| formula | space group | case | theory | remark | result |
|---|---|---|---|---|---|
| short-circuited Ag(111)/wurtzite Ga0.67Sc0.33N(0001)/Ag(111) capacitor | - | 8 cation layers thick, ordered alloy with zigzag minority-cation chains, fcc Ag strained to match the film, abrupt interfaces, single domain, layers numbered from the interface the polarization points away from | r2SCAN+rVV10 | not checked against measurements | electronic density of states D(E_F) in cation layer 1 0.0090 per eV per cation; electronic density of states D(E_F) in cation layer 2 0.0022 per eV per cation; electronic density of states D(E_F) in cation layer 3 0.00030 per eV per cation; electronic density of states D(E_F) in cation layer 4 8.5e-05 per eV per cation; electronic density of states D(E_F) in cation layer 5 0.00019 per eV per cation; electronic density of states D(E_F) in cation layer 6 0.0013 per eV per cation |
| Re(0001) at a terrace loading of 1.0 O/nm² | - | etch step *Re + *O → ReO(g) (the Re is an adatom, and takes O from the terrace), 1.05 nm² slab cell | r2SCAN+rVV10 | not checked against measurements | reaction energy to the adsorbed products, before desorption 1.20 eV; energy of reaction forming the adsorbed product, lowest-energy structure found 0.97 eV |
| amorphous In-Ga oxide (In:Ga = 3:1) | - | O atom (neighbours Ga at 1.78 Å (which has 3 O), In at 2.07 Å (6 O), In at 2.22 Å (6 O); H at 2.26 Å; 1.92 Å from the defect) at an O vacancy with one H 3.9 Å away (charge 0; as H on metal; the missing O was bonded to 1 In and 2 Ga; the metals nearest to the vacant site are Ga at 1.4 Å, In at 2.2 Å, In at 2.5 Å, In at 2.6 Å and In at 3.6 Å) | LAK on r2SCAN geometries | a learned potential made the glass; this form is never the stable one in HSE06 | integrated s spin density within the atom's PAW sphere 0.004 electrons; p contribution to the atom's net spin in its projector augmented-wave (PAW) sphere 0.097 electrons |
| amorphous In-Ga oxide (In:Ga = 1:5) | - | Ga atom (bonded to 5 O; 3.88 Å from the defect) (the lower in coupling of 2 such) at an O vacancy (charge 0; the missing O was bonded to 3 Ga; nearest metals Ga at 1.4 Å, Ga at 1.6 Å, Ga at 2.8 Å, Ga at 3.2 Å and Ga at 3.4 Å) | r2SCAN meta-GGA | such values missed their lab check; a learned potential made the glass | nuclear quadrupole coupling constant C_Q of ⁷¹Ga 6.8 MHz; η (EFG) 0.40 |
| one chlorine atom introduced into the amorphous Ti42C17N41 structure | - | in one cell, at the most stable site, with nearby atoms Ti 2.38, Ti 2.42, N 2.64, Ti 2.98 Å away, without zero-point energy | PBEsol on rescaled r2SCAN geometries | not checked against measurements; a learned potential made the glass | absorption energy per atom at the most stable site relative to Cl2 gas -1.48 eV |
| Zn2SnO4 (P4122) with W on 6.25% of the Zn sites (1.5×10²¹ cm⁻³) | - | periodic array of neutral dopants, site beside 6 O, at the undoped r2SCAN lattice, site symmetry 2, no spin-orbit coupling | HSE06 on r2SCAN geometries | not checked against measurements; unreliable, as the coarse k-mesh may polarize the carriers falsely | total magnetization per dopant atom 3.25 μ_B; local magnetization on W 2.33 μ_B; spin magnetic moment on the atoms coordinating W 0.10 μ_B |
| a-Ga-Zn-O (cation ratio Ga:Zn = 1:1) | - | O atom (bonded to 2 Ga and 1 Zn; 2.98 Å from the defect) at interstitial H (charge -1; as a hydroxyl; nearest metals Zn at 2.2 Å, Ga at 2.5 Å, Zn at 2.5 Å, Zn at 2.7 Å and Ga at 3.0 Å) | LAK on r2SCAN geometries | such values missed their lab check; a learned potential made the glass; metals trap two of the electrons | ¹⁷O quadrupolar coupling constant C_Q -4.60 MHz |
| rutile TiO2 | No. 136 | substitutional Rh impurity at the Ti site, magnetic moment 2 μB in charge state +1 and 1 μB in charge state 0, metastable configuration in charge states +1 and 0 | DD-r2SCAN | depends on the cell's size | generalized coordinate change ΔQ, charge states +1/0 1.72 amu^½ Å; maximum ionic displacement between the +1 and 0 charge states 0.10 angstrom |